{"compound": "Au3 In4", "space_group": "C2/m", "system": "neutral boron interstitial defect, 28-atom simulation cell", "method": "DFT-HSE06", "mean density of states in a window of roughly ±0.4 eV centred on E_F [states/eV per atom]": 0.304}
{"compound": "Fe1 Ni1 Zr4", "space_group": "I422", "system": "substitutional cobalt on the nickel site, substitution level 1/4", "method": "DFT-HSE06", "mean density of states in a window of roughly ±0.4 eV centred on E_F [states/eV per atom]": 0.674}
{"compound": "Al7 Cd1 Sr2", "space_group": "P-4m2", "method": "DFT-HSE06", "mean density of states in a window of roughly ±0.4 eV centred on E_F [states/eV per atom]": 0.213}
{"compound": "Ca2 Ir4 Si3 Ta1", "space_group": "P-4m2", "method": "DFT-r2SCAN", "mean density of states in a window of roughly ±0.4 eV centred on E_F [states/eV per atom]": 0.487}
{"compound": "V2Pd", "space_group": "Fd-3m", "system": "Cd substituting for Pd, 1 in 8", "method": "GAM", "mean density of states in a window of roughly ±0.4 eV centred on E_F [states/eV per atom]": 1.064}
{"compound": "C2 N4 Nb3 Zr3", "space_group": "P4mm", "method": "mBEEF", "mean density of states in a window of roughly ±0.4 eV centred on E_F [states/eV per atom]": 0.348}
{"compound": "Al1 Cu4 Hf1", "space_group": "F-43m", "system": "substitutional nickel on the copper site, substitution level 1/16", "method": "DFT-HSE06", "mean density of states in a window of roughly ±0.4 eV centred on E_F [states/eV per atom]": 0.322}
{"compound": "L12 TiPd₃", "space_group": "Pm-3m", "method": "DFT (LDA)", "remark": "doubtful: the average over energy may be far from the value at the Fermi level itself, and can even change the other way", "mean density of states in a window of roughly ±0.4 eV centred on E_F [states/eV per atom]": 0.916}
{"compound": "Ca1 In1 Mg1 Sc1", "space_group": "F-43m", "system": "substitutional zirconium on the scandium site, substitution level 1/8", "method": "r2SCAN+rVV10", "mean density of states in a window of roughly ±0.4 eV centred on E_F [states/eV per atom]": 0.625}
{"compound": "Co1 H3 Sc1", "space_group": "Cmcm", "system": "neutral vacant hydrogen site (4-fold site), 40-atom simulation cell", "method": "DFT-r2SCAN", "remark": "doubtful: the average over energy may be far from the value at the Fermi level itself, and can even change the other way", "mean density of states in a window of roughly ±0.4 eV centred on E_F [states/eV per atom]": 0.207}
{"compound": "Ba2 Pd1 Pt3 Zn4", "space_group": "P-4m2", "system": "neutral vacant zinc site (site 1 of 3), 30-atom simulation cell", "method": "DFT-r2SCAN", "mean density of states in a window of roughly ±0.4 eV centred on E_F [states/eV per atom]": 0.279}
{"compound": "omega-Ti", "system": "strontium substitutional (11-fold site), substitution level 1/36", "method": "DFT-PBEsol", "mean density of states in a window of roughly ±0.4 eV centred on E_F [states/eV per atom]": 1.204}